First-principles data

Task: estimate the B3LYP-D4/C-PCM result for the wet-chemical oxidation of the Si-H bond of edge SiH-H on an H-capped Si₁₀ cluster approximating a Si(100) surface, by H2O2 with added HCl, in water (3 further explicit waters, etchant at 1 mol/L, its parts already together, one-step oxidation) (remark: this method missed its lab check).
Answer: Gibbs energy rise at 25 °C (between the two points that set ωB97M-V's barrier) 110.8 kJ/mol